extra O atom at an interstitial site near the amorphous SiO₂/amorphous InGaZnO₄ interface, depth of 1.6 Å in amorphous SiO₂ from interface 2, 2 O neighbor(s) in charge state +2, 2 Si neighbor(s) in charge state -2
functional: HSE06 hybrid DFT
remark: one site in one model; the defect moves or rebonds away from this site
net spin moment (charge state -2): 0.00 μB
length of the O atom's shortest bond, to Si (charge state -2): 1.586 Å
intrinsic atomic orbital (IAO) charge of the O atom (charge state -2): -0.90 e

extra H atom at an interstitial site near the amorphous Al₂O₃/amorphous InGaZnO₄ interface, depth of 0.4 Å in amorphous InGaZnO₄ from interface 2, 1 O neighbor(s) in charge state +1, 1 In neighbor(s) in charge state -1
functional: HSE06 hybrid DFT
remark: one site in one model; its depth differs with its charge
net spin moment (charge state -1): 0.00 μB
length of the H atom's shortest bond, to In (charge state -1): 1.787 Å
intrinsic atomic orbital (IAO) charge of the H atom (charge state -1): -0.22 e

Hf-substitutional Ti in freestanding ML 1T-HfS₂
functional: HSE06 hybrid DFT
remark: such sites, shapes and spins missed their lab check
net spin moment (charge +2): 0.0 μB
distance from the Ti atom to its nearest neighbour, S (charge +2): 2.25 Å
Bader charge of the Ti atom (charge +2): 1.88 e
net spin moment (charge 0): 0.0 μB
distance from the Ti atom to its nearest neighbour, S (charge 0): 2.45 Å
Bader charge of the Ti atom (charge 0): 1.96 e

single S atom on a pristine freestanding hexagonal SiO₂ bilayer, as landed
functional: RPBE-D3(0) on r2SCAN+rVV10 geometries
net spin moment: 2 μB

extra H atom at an interstitial site near the amorphous HfO₂/amorphous InGa₃Zn₂O₈ interface, depth of 1.2 Å in amorphous InGa₃Zn₂O₈ from interface 2, 1 O neighbor(s) in charge state +1, 2 Zn neighbor(s) in charge state -1
functional: HSE06 hybrid DFT
remark: one site in one model
net spin moment (charge state -1): 0.00 μB
length of the H atom's shortest bond, to Zn (charge state -1): 1.607 Å
intrinsic atomic orbital (IAO) charge of the H atom (charge state -1): -0.56 e

V_N near the interfaces of Si₃N₄ on polar-terminated GaN, interface 2, GaN (0001̄) (N face)/amorphous Si₃N₄, d = 1.4 Å into the Si₃N₄, site bonded to 3 Si atoms
functional: HSE06 hybrid DFT
remark: one site in one model
net spin moment (charge state 0): 1 μB
shortest distance across the vacancy, Si-Si (charge state 0): 2.38 Å
largest Hirshfeld spin of one atom, on Si (charge state 0): 0.46 μB

V_N near the interface of coherently strained Al₀.₂₅Ga₀.₇₅N on GaN(0001), 1.0 Å inside Al₀.₂₅Ga₀.₇₅N, measured from interface 1 with the Ga-polar (0001) face of GaN, bonded to 4 Ga
functional: HSE06 hybrid DFT
remark: one site in one model
net spin moment (charge state +1): 0.00 μB
shortest distance across the vacancy, Ga-Ga (charge state +1): 3.21 Å

V_O plus 2 N replacing 2 neighboring O, near the a-Al₂O₃/a-InGaZn₄O₇ heterointerface, in the amorphous Al₂O₃, 0.2 Å away from interface 1
functional: HSE06 hybrid DFT
remark: one site in one model
net spin moment (charge state -2): 0.00 μB